Simulation summary

the intermediate in the aqueous cleavage of the Sc-N bond of ScCl2(H2O)-NHSc(OH)2(H2O) (a cluster model of ScN) by HF (3 further explicit waters, etchant at 1 mol/L, a path on which the metal first binds the new group; at this point: with the bond whole and a new group other than water on the metal) was studied in ωB97M-V/SMD//B3LYP-D4, where its Sc-N Wiberg bond order (bond to the leaving group) equals 0.51, its intrinsic atomic orbital charge on the central Sc equals 1.18 e, its intrinsic atomic orbital charge on the leaving N equals -0.99 e and its Sc-F Wiberg bond order (new bond) equals 0.52.